Compound, Symmetry, Case, Theory, Remark, Result
TiTaN, "P3m1, #156", "phosphorus substitutional on nitrogen (PN), 1 of 9 replaced", r²SCAN+D3(BJ)-ATM, -, substitution energy 3.4 eV
Ca4AsBiO, "I4mm, #107", "nitrogen substitutional on oxygen (NO), 1 of 5 replaced", optPBE-vdW, doubtful: it includes the strain energy of another functional's geometry, substitution energy 4.6 eV
Ni2CuAl2, "R3m, #160", "(11-20) surface, 5.3 Å thick film", r2SCAN meta-GGA, -, density of states within about 0.2 eV of the Fermi level 0.560 states/eV per atom
Ba2MgAl2As4, "C2/m, #12", "(010) surface, 4.0 Å thick film", DFT (PBEsol), -, electron affinity 2.4 eV
BaMgO2, "Pnma, #62", "(010) surface, 5.2 Å thick film", HISS, -, electron affinity 1.3 eV
Hf3Ti4N7, "R-3m, #166", "carbon substitutional on nitrogen (CN) (site 1 of 4), 4.76% C doping", optPBE-vdW, -, density of states within about 0.4 eV of the Fermi level 0.369 states/eV per atom
SnPo, "F-43m, #216", "(110) surface, 5.1 Å thick film", HSE06 hybrid DFT, -, calculated smallest direct gap 1.603 eV
In3Te, "P4/mmm, #123", "(110) surface, 8.3 Å thick film", HSE03, doubtful: it includes the strain energy of another functional's geometry, surface energy 0.3 J/m2
Ba2Au2SnAs, "P-6m2, #187", -, WC, doubtful, density of states within about 0.4 eV of the Fermi level 0.446 states/eV per atom
Ta3Ti2V2C7, "R-3m, #166", "germanium substitutional on carbon (Ge_{C}) (next to 3 Ta and 3 Ti), 4.76% Ge doping", DFT (PBEsol), -, density of states within about 0.4 eV of the Fermi level 0.362 states/eV per atom
Ba2AgSbO6, I4/m, "(100) surface, 5.6 Å film", r2SCAN meta-GGA, -, electron affinity 5.2 eV
Co3Pt5, "P4/mmm, #123", -, r2SCAN meta-GGA, doubtful: it includes the strain energy of another functional's geometry, energy of formation -0.2 eV/atom
Mg2CdO3, "C2/c, #15", -, PBEsol+D3(BJ), -, calculated band gap 1.5 eV
La3Pd, "Cmcm, #63", -, HSE06 hybrid DFT, -, density of states within about 0.4 eV of the Fermi level 1.091 states/eV per atom
Ba2Zn2O2SeTe, "P3m1, #156", "(11-20) surface, 8.4 Å thick film", r²SCAN+D3(BJ)-ATM, -, ionization energy 4.4 eV
HfPtSi2, "Pmn2_1, #31", "(010) surface, 11.4 Å thick film", r2SCAN meta-GGA, -, calculated band gap 0.0 eV
Nb2Zn3Ga, "R-3m, #166", "scandium substitutional on niobium (ScNb), 1 of 8 replaced", rVV10, -, density of states within about 0.4 eV of the Fermi level 0.532 states/eV per atom
InAl5P2As4, "Pm, #6", -, HISS, -, calculated widest gap near the Fermi level 1.910 eV; calculated gap between filled and empty levels 1.910 eV
TaFeTe2, "P3m1, #156", "isolated sheet, N = 2 layers", rVV10, -, net moment 0.2 μB/atom
Sr3Pd4Bi2Sb2, "P-3m1, #164", -, r2SCAN meta-GGA, -, density of states within about 0.4 eV of the Fermi level 0.322 states/eV per atom
Co2NiCu, "P3m1, #156", "neutral nickel antisite on the copper site (NiCu), 36 atoms per supercell, pure elements as reference", r2SCAN meta-GGA, -, defect formation energy -0.1 eV
Rb2Te5, "C2/m, #12", "(001) surface, 15.3 Å thick film", HSE06 hybrid DFT, -, calculated smallest direct gap 0.924 eV
Ti2CoGa, "P4/mmm, #123", "(110) surface, 5.9 Å thick film", DFT (PBEsol), -, density of states within about 0.2 eV of the Fermi level 0.822 states/eV per atom
MgScZr, "I4mm, #107", -, r2SCAN meta-GGA, -, volume 23 Å³/atom